According to rSCAN, an atomically thin sheet of TiS2 has an ionization energy of 6.16 eV.